{"formula": "YPt₈Ag₃", "sg": "R3m, No. 160", "xc": "r²SCAN", "real part of the dielectric function at 633 nm": -8.0, "ε_2 at 633 nm": 18}
{"formula": "Zr₂CrFe₃", "sg": "P6₃/mmc, No. 194", "xc": "r²SCAN", "real part of the dielectric function at 633 nm": -2.0, "ε_2 at 633 nm": 27}
{"formula": "RuRh", "sg": "P-6m2", "xc": "r²SCAN", "real part of the dielectric function at 633 nm": -19, "ε_2 at 633 nm": 50}
{"formula": "RhSn₄", "sg": "I4₁/acd, No. 142", "xc": "r²SCAN", "real part of the dielectric function at 633 nm": -1.7, "ε_2 at 633 nm": 32}
{"formula": "Ra₅Al₅Pb", "sg": "P6̄m2, No. 187", "xc": "r²SCAN", "real part of the dielectric function at 633 nm": 1.6, "ε_2 at 633 nm": 24}
{"formula": "SmAu₃Al₇", "sg": "R3̄c, No. 167", "xc": "r²SCAN", "real part of the dielectric function at 633 nm": 6.5, "ε_2 at 633 nm": 32}
{"formula": "TaVPd", "sg": "P4/nmm, No. 129", "xc": "r²SCAN", "real part of the dielectric function at 633 nm": 4.8, "ε_2 at 633 nm": 30}
{"formula": "SrMg22Zn6", "sg": "Fm-3m", "xc": "r²SCAN", "real part of the dielectric function at 633 nm": -24, "ε_2 at 633 nm": 17}
{"formula": "ScMgB", "sg": "P3̄m1, No. 164", "xc": "r²SCAN", "real part of the dielectric function at 633 nm": -12, "ε_2 at 633 nm": 20}
{"formula": "TbPtSi", "sg": "Pnma", "xc": "r²SCAN", "real part of the dielectric function at 633 nm": 1.3, "ε_2 at 633 nm": 15}
{"formula": "ZrPt₅Al", "sg": "P4/mmm, No. 123", "xc": "r²SCAN", "real part of the dielectric function at 633 nm": 23, "ε_2 at 633 nm": 41}
{"formula": "Sc5SiSe5", "sg": "C2/m", "xc": "r²SCAN", "real part of the dielectric function at 633 nm": 7.6, "ε_2 at 633 nm": 7.1}
{"formula": "La₂PtAuGe₄", "sg": "Amm2, No. 38", "xc": "r²SCAN", "real part of the dielectric function at 633 nm": 1.1, "ε_2 at 633 nm": 17}
{"formula": "BaAu2Sn2", "sg": "I4/mmm", "xc": "r²SCAN", "real part of the dielectric function at 633 nm": -10, "ε_2 at 633 nm": 14}
{"formula": "SrCu₃", "sg": "Pmmn, No. 59", "xc": "r²SCAN", "real part of the dielectric function at 633 nm": -8.8, "ε_2 at 633 nm": 9.2}
{"formula": "FrHgAs", "sg": "P6₃/mmc, No. 194", "xc": "r²SCAN+rVV10", "real part of the dielectric function at 633 nm": 8.1, "ε_2 at 633 nm": 6.3}